Calculated properties

Crystal; Symmetry; Theory; G [GPa]; Young's modulus (Y) [GPa]
Pb2HfO6; Pbcn; r2SCAN meta-GGA; 59; 156
MgGa2GeP4; I-42m; r2SCAN meta-GGA; 45; 114
Sc2OSe2; C2/m; r2SCAN meta-GGA; 37; 95
Ti9O17; Cmcm; r2SCAN meta-GGA; 66; 178
Co3FeNb2O9; P-3; r2SCAN+rVV10; 48; 132
Mg2IrGa; P63/mmc; r2SCAN+rVV10; 45; 117
ZrCoSn; P-62m; r2SCAN meta-GGA; 78; 196
CuCdGaS3; Cm; r2SCAN meta-GGA; 28; 74
ScInTeO6; P321; r2SCAN meta-GGA; 70; 183
NaNd2Co2Si2; I4/mmm; r2SCAN+rVV10; 28; 66
ZrRuTe; F-43m; r2SCAN+rVV10; 68; 179
potassium sulfide; Amm2; r2SCAN+rVV10; 11; 28
ZnBeSi2N4; Pc; r2SCAN+rVV10; 151; 369
Zn3CoO4; Pmn21; r2SCAN+U; 40; 110
1T-palladium ditelluride; -; r2SCAN+rVV10; 27; 71
Ni3Mn2Mo3N8; Cm; r2SCAN meta-GGA; 139; 355
silver ditungstate; Fd-3m; r2SCAN+U; 109; 274
AlSi2C2N; Pmn2_1; r2SCAN meta-GGA; 174; 414
Ru2B; P6_3/mmc; r2SCAN meta-GGA; 160; 412
Rb2MgBr2Cl2; I4/mmm; r2SCAN meta-GGA; 9; 24
CuAu-I-type MnPd; -; r2SCAN meta-GGA; 73; 188
Ru5Rh7; P3m1; r2SCAN meta-GGA; 173; 435
Ta3W12ReN24; P-31m; r2SCAN meta-GGA; 197; 477
Al12O17; Cmcm; r2SCAN+rVV10; 75; 194
La7O7(O2)4; Cm; r2SCAN meta-GGA; 39; 103
Ti3CO; P3112; r2SCAN meta-GGA; 93; 239
Lu2Hf3; Cmcm; r2SCAN meta-GGA; 47; 117
NaZr2Ta4Bi2; I4/mmm; r2SCAN meta-GGA; 29; 76
Li8Cd4InSn2SbTe16; P-4m2; r2SCAN+rVV10; 10; 28
GaSi18As6; P-31m; r2SCAN meta-GGA; 28; 70
InAl4N5; P21; r2SCAN meta-GGA; 114; 286
GdMg11FeSi11O36; P1; r2SCAN meta-GGA; 52; 131